Computed values

heavily vanadium-doped β-Ga2O3 (C2/m) with dopants occupying 8.33% of the gallium sites (3.2×10²¹ atoms/cm³), periodically repeated neutral dopants, site with 6 O neighbors, r2SCAN lattice constants of the pristine host, no SOC / TASK on r2SCAN geometries (remark: not checked against measurements) / mean energy of the majority-spin V d level in the conduction band (above the valence band edge): 5.74 eV / bottom of the majority-spin V d level in the conduction band (above the valence band edge): 5.36 eV / top of the majority-spin V d level in the conduction band (above the valence band edge): 5.98 eV / filling of the majority-spin V d level in the conduction band: 0.0 % / share on V of the majority-spin V d level in the conduction band: 71 %